Simulation summary

formula, symmetry, system, functional, remark, result
SiHF₃ adsorbate on a Si/Ti-terminated (131) slab of C54-type TiSi₂ (bulk axes a < b < c), -, -, detailed balance with unit sticking on optB88-vdW//rev-vdW-DF2, "the same calculation in rev-vdW-DF2 missed its lab check on binding energies; some starts fell apart, so it may be short-lived", lg(k_des/s⁻¹) at T = 200 °C 2.9; lg(k_des/s⁻¹) at T = 300 °C 5.2; lg(k_des/s⁻¹) at T = 400 °C 6.8
gaseous Al(NH2)2, -, name: diamidoaluminium, ωB97M-V without VV10//ωB97X-D3(BJ), not checked against measurements, electronic contribution to the mean static polarizability 8.39 Å3
interstitial oxygen in amorphous indium gallium zinc oxide (In:Ga:Zn = 1:3:6), -, "at a site where it rests at charge 0 as a peroxide ion, with O bonded to Ga at 1.92 Å, Zn at 2.13 Å, Zn at 2.19 Å, and O bonded to Zn at 2.08 Å, Ga at 2.08 Å", DD-PBE0, "a learned potential made the glass; not checked against measurements, and a related check on crystals missed; a single hole may be bound too weakly; one site in one model; a lower form of another sort isn't counted", transition level ε(-/0) measured down from the CBM 1.27 eV; transition level ε(-/0) measured from the VBM 2.38 eV
amorphous InGaZnO4 of low density (5.53 g/cm³), -, "O atom (bonded to 2 Ga and 1 Zn; 3.79 Å from the defect) at interstitial H (charge +1; as a hydroxyl; nearest metals Zn at 2.4 Å, Ga at 2.6 Å, Ga at 2.6 Å, In at 3.1 Å and Zn at 3.2 Å)", r2SCAN, such values missed their lab check; a learned potential made the glass, C_Q (e²qQ/h) of ¹⁷O -4.32 MHz; η_Q 0.83
reaction Ru(chd)(CO)3* + O* → Ru(chd)(CO)2* + CO2* on Ru(10-11), -, "chd: 1,3-cyclohexadiene", rev-vdW-DF2, this method puts whole depositions too far uphill, "energy change of the surface reaction, each species adsorbed on its own 0.71 eV"
pristine Pt(111), -, "reaction Ru(tmm)(CO)3 → C7H5O3Ru* + H* (by C-H scission; Ru(tmm)(CO)3 = tricarbonyl(trimethylenemethane)ruthenium) at a full inhibitor layer of ethanol (bound by EtOH → C2H5O* + ½ H2; 4.2 per nm²), in-plane cell area 1.67 nm², pressure of the gas 10 Pa", transition-state theory on optB88-vdW//r²SCAN+rVV10, not checked against measurements; the reference layer relaxed to a lower form; with estimated vibrations, log10 of the forward rate constant from the adsorbed state (s⁻¹) at 250 °C -6.5
WN, Pm-3m, Au migration by the interstitial mechanism, PBEsol on r²SCAN geometries, not checked against measurements, "migration barrier in all three dimensions 3.53 eV; formation energy of the highest transition state for Au migration, referenced to bulk Au 8.72 eV"
first transition state in the aqueous cleavage of the Si-N bond of Si(NH2)3-NH2 (a cluster model of silicon nitride) by NH2OH (by its O), -, "3 further explicit waters, etchant at 1 mol/L, associative path; at this point: Si-O forms", ωB97M-V/SMD//B3LYP-D4, -, Wiberg bond index (WBI) for the Si-N bond to the departing group 0.54; charge of the central Si in Knizia's intrinsic atomic orbital scheme 1.74 e; IAO atomic charge on the departing N atom -0.80 e; WBI of the forming Si–O bond 0.14